[optB88-vdW] PbTiBa2O6 (space group Fm-3m, cubic), -3.6% biaxial strain in the (001) plane: calculated Eg = 1.55 eV